First-principles data

Q: What does VASP (r2SCAN) with the Fermi model give for boron-doped silicon (1×10¹⁸ cm⁻³) topped by 35 nm doped with arsenic to 2×10²⁰ cm⁻³, after a drive-in of 3 s at 1000 °C?
A: The drive-in length is 6.30 nm, the sheet resistivity is 318 Ω/sq, the doping abruptness at the junction is 0.899 nm/decade and the N_active at the surface is 8.14 10¹⁹ cm⁻³.